Formula  System  Method  Remark  Result
HF-dosed clean amorphous HfO2, 0.8 HF/nm²  recoil ejection of F from the surface, T = 0 K, cell area A = 1.19 nm², outward recoil ⊥ surface, F bound to 1 surface Hf, height −0.21 Å relative to the topmost atom  r2SCAN molecular dynamics  not checked against measurements; the fragment may still share charge with the slab where its flight was stopped; a learned potential made the glass  outward kinetic energy of the emitted fluorine atom far from the surface, estimated for a recoil of 7.94 eV 0.11 eV
(100) germanium substrate, originally bare with buckled dimers in a p(2×2) pattern, that has taken up 4.7 × 10¹⁴ F atoms cm⁻²  recoil ejection of F from the surface, PKA: outermost F with 1 F–Ge bond to the surface, direction: outward normal, cell: 1.28 nm², temperature: 0 K  r2SCAN molecular dynamics  not checked against measurements  outward kinetic energy of the emitted fluorine atom far from the surface, estimated for a recoil of 5.18 eV 0.10 eV; outward kinetic energy of the emitted fluorine atom far from the surface, estimated for a recoil of 6.873 eV 1.97 eV
initially bare Mo(100), then modified (added F: 1.3 per nm²)  recoil ejection of F from the surface, kick along the outward normal to the F atom, which has 2 F-Mo bonds to the surface and is outermost, 0.79 nm² cell at 0 K  r2SCAN molecular dynamics  not checked against measurements  outward kinetic energy of the emitted fluorine atom far from the surface, estimated for a recoil of 8.028 eV 2.45 eV